Calculated properties

[r2SCAN+U] monoclinic Mn3SrO4 [Cm]: density = 4.79 g/cm3, energy relative to competing phases = 31 meV atom⁻¹
[DFT-r2SCAN] Ba2La2NbAs5 [P-1]: density = 5.24 g/cm3, energy relative to competing phases = 239 meV atom⁻¹, cohesive energy E_c = 4.45 eV per atom
[DFT-r2SCAN] orthorhombic Al3SrB [Cmmm]: density = 3.04 g/cm3, energy relative to competing phases = 34 meV atom⁻¹, cohesive energy E_c = 4.04 eV per atom, DOS at the Fermi level = 0.25 per eV per atom
[r2SCAN+U] ilmenite-type MnNiO3 [R-3]: density = 5.67 g/cm3, energy relative to competing phases = -43 meV atom⁻¹